Calculated properties

Q: What does HSE06 give for zinc indium vanadium oxide (Zn2In3VO9) (space group Cmcm)?
A: The magnetic moment is 0.0 μB/atom.

Task: estimate the r2SCAN+rVV10 result for CsGaSnS4 (space group P2/c).
Answer: magnetic moment 0.0 μB/atom

Q: What does r2SCAN give for Ba3Au2Al2O5 (space group I213)?
A: The magnetic moment is 0.0 μB/atom.

Q: What does r2SCAN+rVV10 give for SbTe (space group Fm-3m)?
A: The magnetic moment is 0.0 μB/atom.

Task: estimate the r2SCAN result for potassium vanadium molybdenum oxide (KVMoO6) (space group Cc).
Answer: magnetic moment 0.0 μB/atom

Task: estimate the r2SCAN result for strontium lanthanum oxide (Sr3La2O6) (space group C2/m).
Answer: magnetic moment 0.0 μB/atom

Q: What does HSE06 give for germania (space group I4_1/amd)?
A: The magnetic moment is 0.0 μB/atom.

Task: estimate the HSE06 result for Hg5CdS6 (space group C2).
Answer: magnetic moment 0.0 μB/atom

Task: estimate the r2SCAN result for cesium copper oxide (Cs3Cu5O4) (space group C2/m).
Answer: magnetic moment 0.0 μB/atom

Q: What does r2SCAN+rVV10 give for CaCdSiS4 (space group Ama2)?
A: The magnetic moment is 0.0 μB/atom.

Task: estimate the PBEsol result for the Ti-Pt-Sn compound TiPt6Sn (space group P4/mmm).
Answer: magnetic moment 0.0 μB/atom

Task: estimate the HSEsol result for ordered Hg1.5Cd0.5GaSCl3 (space group P-1).
Answer: magnetic moment 0.0 μB/atom

Task: estimate the r2SCAN+rVV10 result for cadmium diphosphide (space group I4_122).
Answer: magnetic moment 0.0 μB/atom

Q: What does PBEsol give for NiBe3 (space group I4/mmm)?
A: The magnetic moment is 0.0 μB/atom.

Task: estimate the PBEsol result for lanthanum bismuth antimonide (La4Bi2Sb) (space group I-42d).
Answer: magnetic moment 0.0 μB/atom

Q: What does r2SCAN give for gadolinium molybdenum oxide (Gd2Mo4O15) (space group P-1) (remark: the magnetic order is undecided)?
A: The magnetic moment is 0.0 μB/atom.

Task: estimate the r2SCAN+D4 result for titanium selenide (TiSe5) (space group Fmm2).
Answer: magnetic moment 0.0 μB/atom

Task: estimate the r2SCAN result for ordered K0.5Li0.5C6 (space group P6/mmm).
Answer: magnetic moment 0.0 μB/atom

Task: estimate the HSE06 result for Al7BN8 (space group Cm).
Answer: magnetic moment 0.0 μB/atom

Task: estimate the r2SCAN result for lead lanthanum sulfide (PbLa2S4) (space group I-42d).
Answer: magnetic moment 0.0 μB/atom

Task: estimate the r2SCAN+rVV10 result for GaAlSi2As2 (space group Pmn21).
Answer: magnetic moment 0.0 μB/atom

Q: What does B3LYP give for potassium aluminum titanium oxide (KAlTi7O16) (space group Pm)?
A: The magnetic moment is 0.0 μB/atom.

Task: estimate the r2SCAN result for CaAl3 (space group Pm-3m).
Answer: magnetic moment 0.0 μB/atom

Task: estimate the r2SCAN+U result for potassium copper oxide (K5Cu3O4) (space group Cmc2_1).
Answer: magnetic moment 0.0 μB/atom